amorphous InGaZnO₄, O atom (bonded to 1 In, 1 Ga and 2 Zn; 2.90 Å from the defect) (the higher in coupling of 2 such) at interstitial H (charge -1; as H on metal; nearest metals Zn at 1.7 Å, Zn at 1.7 Å, Zn at 2.6 Å, Zn at 2.8 Å and Zn at 3.3 Å) by LAK on r2SCAN geometries (remark: such values missed their lab check; a learned potential made the glass; usually not the lowest form at this charge; includes a lasting rearrangement of the glass) => ¹⁷O quadrupolar coupling constant C_Q 1.14 MHz
amorphous In-Ga-Zn oxide (In:Ga:Zn = 1:1:2), O atom (bonded to 2 In and 2 Zn; 2.92 Å from the defect) at interstitial H (charge -1; as a hydroxyl; nearest metals Zn at 2.5 Å, Zn at 2.5 Å, Zn at 2.6 Å, Ga at 2.7 Å and In at 2.8 Å) by HSE06 on r2SCAN geometries (remark: such values missed their lab check; a learned potential made the glass; metals trap two of the electrons, and in HSE06 such forms are almost never as stable as charge +1; includes a lasting rearrangement of the glass) => ¹⁷O quadrupolar coupling constant C_Q 4.22 MHz
non-crystalline In–Ga–Zn oxide with [In]:[Ga]:[Zn] = 2:1:1, O atom (bonded to 1 In, 1 Ga and 1 Zn; 2.75 Å from the defect) at an O vacancy holding two H (charge +2; as one H on metal and a hydroxyl; the missing O was bonded to 2 Ga and 1 Zn; nearest metals Ga at 1.8 Å, Ga at 1.9 Å, Zn at 2.1 Å, Ga at 2.5 Å and Ga at 3.7 Å) by LAK on r2SCAN geometries (remark: such values missed their lab check; a learned potential made the glass) => ¹⁷O quadrupolar coupling constant C_Q 4.65 MHz
non-crystalline In–Ga–Zn oxide with [In]:[Ga]:[Zn] = 5:1:6, O atom (bonded to 2 In and 2 Zn; 2.95 Å from the defect) at an O vacancy (charge 0; the missing O was bonded to 2 In, 1 Ga and 1 Zn; nearest metals Ga at 1.6 Å, In at 1.8 Å, Zn at 2.3 Å, In at 2.7 Å and In at 3.5 Å) by LAK on r2SCAN geometries (remark: such values missed their lab check; a learned potential made the glass) => ¹⁷O quadrupolar coupling constant C_Q 2.61 MHz
non-crystalline In–Ga–Zn oxide with [In]:[Ga]:[Zn] = 4:2:3, O atom (bonded to 2 In and 1 Ga; 3.63 Å from the defect) at an O vacancy (charge 0; the missing O was bonded to 2 In and 2 Zn; nearest metals In at 1.7 Å, In at 2.2 Å, Zn at 2.2 Å, Zn at 2.6 Å and In at 3.4 Å) by LAK on r2SCAN geometries (remark: such values missed their lab check; a learned potential made the glass) => ¹⁷O quadrupolar coupling constant C_Q -3.44 MHz
non-crystalline In–Ga–Zn oxide with [In]:[Ga]:[Zn] = 1:3:2, O atom (bonded to 1 In and 2 Ga; 3.21 Å from the defect) at interstitial H (charge -1; as a hydroxyl; nearest metals Zn at 2.4 Å, Zn at 2.5 Å, Ga at 2.5 Å, Zn at 2.8 Å and In at 3.1 Å) by LAK on r2SCAN geometries (remark: such values missed their lab check; a learned potential made the glass; metals trap two of the electrons, and in HSE06 such forms are almost never as stable as charge +1; includes a lasting rearrangement of the glass) => ¹⁷O quadrupolar coupling constant C_Q 3.15 MHz